At the ωB97X-D3(BJ) level, the gas-phase reaction Mo(MeCp)(CO)(NO) + B(OH)(OSiH3)2 → MoH(OB(OSiH3)2)(MeCp)(CO)(NO) (second reactant: a molecular model of boron's hydroxyl; surface modeled: silica) shows an activation entropy at 298 K and 1 bar (from separated reactants, singlet path) of -191.5 J/(mol K) and a zero-point contribution to the activation enthalpy (from separated reactants, singlet path) of -9.0 kJ/mol. At the RPBE level, a lone F adatom on the bare (010) face of NiSi (space group No. 62 in the Pnma setting, b shortest) (remark: not checked against measurements; probably depends on the cell's size; the thin slab distorts; the surface is metastable, as it has a lower form) shows an adsorption energy from the free atom (negative if bound) of -5.132 eV. At the PBE0-D3(BJ)//ωB97X-D3(BJ) level, the product complex of the gas-phase silylation MoO2(acac)2 + Si2H6 → MoO2(SiH3)(acac) + SiH3OC(CH3)(CHC(CH3)(O)) (singlet; acac: acetylacetonate) (remark: not checked against measurements) shows an enthalpy at 298 K relative to the separated reactants of 11.2 kJ/mol. According to HISS, H interstitial (H_i) near the interface, m-HfO2(001) on a-SiO2 (in monoclinic-phase HfO2 at 5.6 Å from interface 2, the +1 state bonding to 1 O and the -1 state to 3 Hf) (remark: one site in one model; shallow levels aren't counted; its depth differs with its charge) has a stable charge with the Fermi level at the VBM of monoclinic HfO2 of 1 e and a stable charge with the Fermi level at the CBM of monoclinic HfO2 of -1 e. At the LC-ωPBE-D3(BJ)/SMD//B3LYP-D4 level, the aqueous cleavage of the Ge-Sn bond of GeH3-SnH3 (a cluster model of GeSn) by HF (3 further explicit waters, etchant at 1 mol/L, direct path with no adduct) (remark: this method missed its lab check; the change with temperature is unreliable) shows a log10 of the Eyring rate per bond in s⁻¹ (80 °C, 1 mol/L of etchant) of -11.3. According to ωB97M-V/SMD//B3LYP-D4 with 12 explicit outer waters, the reaction [Ir(NH3)4(H2O)2]³⁺ + NH3 ⇌ [Ir(NH3)5(H2O)]³⁺ + H2O in aqueous solution (remark: this method missed its lab check; the method's mean absolute error on like measurements is 1.8 log units) has a log10 of the binding constant at 25 °C of 10.8 and a standard Gibbs energy of reaction at 25 °C of -61.6 kJ/mol. According to rev-vdW-DF2, the band of the O-H stretch of OH bonded to Si (2 modes per cell) at the reacting site before the step O-H* + SiH3(NiPr2) → O-SiH3* + HNiPr2 on SiO2 (amorphous, surface OH: 4.1 nm⁻²) (1.5 nm² surface cell) (remark: not checked against measurements; one small patch, and a learned potential made the glass) has an infrared intensity (per cell, field normal to the surface) of 100 km/mol. According to HSE06, a complex of aluminum incorporated on the silicon sublattice and an interstitial hydrogen atom in beta-Si3N4 (charge -1, spin 1/2, about Cs symmetry, nucleus: Si with 4 N at 1.70 to 1.75 Å, 3.0 Å from the atom with the most spin, mean of 2 alike) (remark: this charge is never the stable one; the isotropic part lacks core polarization) has an isotropic ²⁹Si hyperfine coupling a of 1.26 MHz and an axial ²⁹Si hyperfine coupling b (A∥ = a + 2b) of -0.63 MHz. At the transition-state theory with Eckart tunneling on PBE0-D3(BJ)//ωB97X-D3(BJ) level, the gas-phase protolysis Ir(acac)3 + HCl → Ir(acac)2Cl + Hacac (Hacac: acetylacetone (enol), acac: acetylacetonate) (remark: the same calculation in ωB97M-V missed its lab check on rates) shows a log10 of the rate constant in cm³ molecule⁻¹ s⁻¹ (100 °C, high-pressure limit) of -28.9, a log10 of the rate constant in cm³ molecule⁻¹ s⁻¹ (200 °C, high-pressure limit) of -25.5, a log10 of the rate constant in cm³ molecule⁻¹ s⁻¹ (300 °C, high-pressure limit) of -23.3 and a log10 of the rate constant in cm³ molecule⁻¹ s⁻¹ (400 °C, high-pressure limit) of -21.7. At the ωB97X-D3(BJ) level, gaseous TiH4 (name: titanium tetrahydride) shows a Hirshfeld charge on the Ti atom of 0.56 e and a Hirshfeld charge on each H atom of -0.14 e. At the rev-vdW-DF2 level, IrO(CH2CHCH2)(ads) → Ir(CH2CHCH2)(ads) + O(ads) on the Ir(211) surface (remark: this method puts whole depositions too far uphill) shows a reaction energy (each species adsorbed separately) of -0.71 eV. According to a collision-limit estimate on ωB97M(2)//PBE0-D3(BJ), the gas-phase reaction TeCl(NEt2) → TeCl + NEt2 (remark: not checked against measurements; spin-orbit coupling is treated only roughly) has a log10 of an upper bound on the high-pressure rate constant in s⁻¹ (200 °C) of -3.7, a log10 of an upper bound on the high-pressure rate constant in s⁻¹ (300 °C) of 0.2 and a log10 of an upper bound on the high-pressure rate constant in s⁻¹ (400 °C) of 2.9. At the LAK on r²SCAN geometries level, an O atom (bonded to 1 In, 1 Ga and 2 Zn; 2.79 Å from the defect) at an O vacancy holding one H (charge +1; as H on metal; the missing O was bonded to 1 In, 1 Ga and 1 Zn; nearest metals Zn at 1.9 Å, In at 2.2 Å, Zn at 2.7 Å, Ga at 2.9 Å and In at 3.2 Å) in low-density amorphous structure of InGaZnO4 at 5.24 grams per cubic centimetre (remark: such values missed their lab check; a learned potential made the glass; the sign means little, as η is near 1) shows a quadrupole coupling C_Q of ¹⁷O of 2.40 MHz. At the r²SCAN+rVV10//rev-vdW-DF2 level, the reaction CH2CHC* → CHCHC* + H* on Co(0001) (remark: the same calculation in rev-vdW-DF2 missed its lab check) shows an activation barrier from the adsorbed reactant of 0.67 eV. At the ωB97M-V//ωB97X-D3(BJ) level, gaseous HfO2 (name: hafnium dioxide) shows a Hf 6s share of the extra electron's orbital in the relaxed anion of 63 %, a Hf 5d share of the extra electron's orbital in the relaxed anion of 13 %, a share of the extra electron's orbital in the relaxed anion that lies outside the free atoms' occupied shells of 19 % and a root-mean-square radius of the extra electron's orbital in the relaxed anion of 2.1 Å. At the CCSD(T)//ωB97X-D3(BJ) level, the gas-phase dissociation B(O)Me → BMe + O (remark: not checked against measurements) shows a bond dissociation energy at 0 K of 9.14 eV. According to r²SCAN+rVV10//rev-vdW-DF2, the elementary step MoCl4* → MoCl3* + Cl* on NH-covered Mo(110) with 7.1 preadsorbed NH per nm² (supercell area of 1.12 nm²) (remark: the same calculation in rev-vdW-DF2 missed its lab check on clean surfaces' barriers; the layer rearranges into a higher form than its reference, and a lower one may exist; it may split as it lands; the layer has a lower arrangement that the search missed; the barrier may be far too high, as the path may not begin at the reactant's lowest pose; the search may have missed a lower arrangement of the layer) has an activation barrier from the adsorbed reactant of 0.43 eV. According to B3LYP-D4/C-PCM, the silicon nitride cluster model Si(NHSiH3)3-NH2 at the first transition state of its H3PO4-facilitated Si–N hydrolysis in water (3 further explicit waters, etchant at 1 mol/L, associative path; at this point: Si-O forms) has a Si-N distance (bond to the leaving group) of 1.884 Å, a magnitude of the imaginary frequency of 41 cm-1, a Si-O distance (forming bond) of 2.756 Å and an angle between the forming bond and the bond to the leaving group of 178 degrees. At the ωB97M(2)//PBE0-D3(BJ) level, the gas-phase reaction CoCp2 → Co + [CH]1[CH][CH][CH]([CH]2[CH][CH][CH][CH]2)[CH]1 (remark: not checked against measurements; far from the other functionals; a ground state's spin is unsure) shows a reaction enthalpy at 298 K of 546.9 kJ/mol. At the r2SCAN level, rock salt AlN with In on 41.7% of the cation sites (stress-free, one quasi-random Al28In20N48 cell) (remark: the same calculation in r2SCAN+rVV10 missed its lab check) shows an energy relative to the wurtzite phase of 583.1 meV per formula unit. At the harmonic transition-state theory on rev-vdW-DF2 level, CH2C* dissociation into CH2* and C* on the Al-terminated Al3Ta(110) surface (remark: this method missed its lab check on barriers) shows a log10 of the forward rate constant in s⁻¹ (200 °C) of -5.7, a log10 of the forward rate constant in s⁻¹ (300 °C) of -2.4, a log10 of the forward rate constant in s⁻¹ (400 °C) of -0.1 and a log10 of the backward rate constant in s⁻¹ (300 °C, per site at unit coverages) of 5.0. According to r²SCAN + Boltzmann transport with a constant mean free path, Zr5Ni4Al (#83) (geometry optimized at the r²SCAN level) (remark: this method missed its lab check) has an ordinary weak-field Hall coefficient at 295 K (negative if electron-like) (field along a) of 5.52 ×10⁻¹⁰ m³/C, an ordinary weak-field Hall coefficient at 295 K (negative if electron-like) (field along c) of 1.38 ×10⁻¹⁰ m³/C and an ordinary weak-field Hall coefficient at 295 K (negative if electron-like) (averaged over directions) of 4.14 ×10⁻¹⁰ m³/C. According to LC-ωPBE, an N dangling bond (backed by two Si) near the interface of Si3N4 on the polar faces of Al0.25Ga0.75N (1.8 Å into the amorphous Si3N4 from interface 2, the N face, (000-1), of Al0.25Ga0.75N against Si3N4, total charge 0, reaction: among the atoms of N• + H2, a step that breaks N-H and N-H and forms N-Si, N-H and Si-H) (remark: one path at one site in one model; a more direct path may be much lower; the dangling bond's spin starts on another atom; more than one step, with one saddle converged; not checked against measurements) has an energy of the transition state relative to the neutral dangling bond alone and H2 in the gas of 0.03 eV. According to TASK, V_O near the a-Al2O3/a-SiO2 interface (z = 0.1 Å into a-SiO2 (z = 0 at interface 2), bonding neighbors: 1 Al, 1 Si) (remark: one site in one model; shallow levels aren't counted; a nearby site is lower; a lower state of another sort isn't counted; includes a wider rearrangement of the stack) has a stable charge with the Fermi level at the VBM of amorphous Al2O3 of 2 e and a stable charge with the Fermi level at the CBM of amorphous Al2O3 of 0.00 e. According to RPBE//rev-vdW-DF2, the reaction Mo(C6H6)(NH3)* → Mo(C6H6)* + NH3* on Mo/N-terminated β-Mo2N(001) (remark: close to its periodic image, so may depend on the cell's size) has an activation barrier from the adsorbed reactant of 0.83 eV. At the PBE0-D3(BJ) level, the gas-phase reaction HfCp(OH)3 → HfCp(OH)2 + OH (remark: not checked against measurements) shows a bond dissociation enthalpy at 298 K of 497.6 kJ/mol and a reaction entropy at 298 K and 1 bar of 140 J/(mol K). At the scalar-relativistic CCSD(T) level, the boron–chromium neutral-atom pair in isolation (lowest electronic state found, relative to the separated-atom limit) (remark: not checked against measurements) shows an interaction energy (0.1 Å apart) of 8768.3 eV, an interaction energy (0.125 Å apart) of 6150.1 eV, an interaction energy (0.15 Å apart) of 4526.5 eV, an interaction energy (0.2 Å apart) of 2650.9 eV, an interaction energy (0.25 Å apart) of 1651.4 eV and an interaction energy (0.3 Å apart) of 1082.0 eV. At the optB88-vdW//r²SCAN+rVV10 level, the reaction MoCl5 → MoCl4* + Cl* at a full inhibitor layer of 1-hexyne (bound by BuCCH → C6H9* + ½ H2; 5.4 per nm²), less one molecule per cell, on clean W(110) surface (surface cell area 1.48 nm²) (remark: not checked against measurements; other bonds change too; the inhibitors move aside, over an unknown barrier) shows a reaction energy (from the separated reactants to the adsorbed products) of -0.82 eV. According to ωB97X-D3(BJ), gaseous RuH(C2H5)(CH3O)Cp(CO) (remark: a species has a lower, rearranged form) has a dipole moment of 3.68 D. According to r²SCAN+rVV10, GaN (wurtzite), Gd content 8.33% of cation sites (σ = 0, monodomain, single SQS configuration, Ga44Gd4N48) (remark: not checked against measurements) has an elastic constant C11 of 319 GPa, an elastic constant C12 of 135 GPa, an elastic constant C13 of 109 GPa, an elastic constant C33 of 336 GPa and an elastic constant C44 of 85 GPa. According to RPBE//r²SCAN+rVV10, the reaction In* + 3 F* + Hacac(g) → In vacancy + InF2(acac)(g) + HF(g) at a top In atom (originally bonded to 3 O and 3 F) on In2O3(111) (bixbyite, Ia-3, fluorinated surface, 3.4 F/nm²) (1.78 nm² supercell) (remark: r2SCAN+rVV10 missed its lab check on which materials etch) has an overall reaction energy per atom removed of 3.25 eV. At the HSE06 on r²SCAN geometries level, a Ga atom (bonded to 4 O; 3.72 Å from the defect) at interstitial H (charge -1; as a hydroxyl; nearest metals Ga at 2.4 Å, Zn at 2.6 Å, In at 2.9 Å, Zn at 3.0 Å and Zn at 3.0 Å) in amorphous In-Ga-Zn oxide (In:Ga:Zn = 1:3:2) (remark: such values missed their lab check; a learned potential made the glass; metals trap two of the electrons, and in HSE06 such forms are almost never as stable as charge +1; includes a lasting rearrangement of the glass) shows a quadrupole coupling C_Q of ⁷¹Ga of 28.2 MHz.